Formula, Case, Theory, Remark, Intensity-weighted band center in the harmonic approximation [cm⁻¹]
amorphous SiO2 slab bearing 4.1 OH per square nanometer of surface, "band of the bend of OH bonded to Si (mixed with the Si-O stretch of OH bonded to Si; 2 modes per cell) at the reacting site after the step O-H* + O-HfI3* → (O)2HfI2* + HI (earlier: HfI4 binds at O-H and loses I as HI), slab model with a cell area of 1.5 nm²", r2SCAN+rVV10, "such values missed their lab check in r2SCAN+rVV10; one small patch, and a learned potential made the glass; the product may have lower forms; less sure, as it couples to atoms that were held", 887